DFT results

Task: estimate the WC result for ordered Mg2Si0.5Ge0.5Se4 (space group F-43m) (remark: doubtful: it includes the strain energy of another functional's geometry).
Answer: energy of mixing from Mg2SiSe4 and Mg2GeSe4 in the Fd-3m structure 0.772 meV/atom